Simulation summary

optB86b-vdW gives the (010) surface of V2Ru2Ga in Cmcm (10.6 Å film) an electronic DOS in a window of about ±0.2 eV centered on the Fermi energy of 1.072 states/eV per atom. LDA predicts that a Pd3Co5(11-20) slab in P3m1 (6.5 Å thick film) has an electronic DOS in a window of about ±0.2 eV centered on the Fermi energy of 1.208 states/eV per atom, a spin polarisation near the Fermi level of -69.10 % and a max. atomic spin moment ms of 1.923 μ_B.